Computed values

With LAK, we obtain for Mg<sub>2</sub>P<sub>2</sub>Pt<sub>5</sub> in P4/mmm a heat of formation of -0.7 eV per atom.

With r2SCAN, we obtain for samarium oxysulfide in P-3m1 a maximum spin magnetic moment on a single atom of 4.852 Bohr magnetons.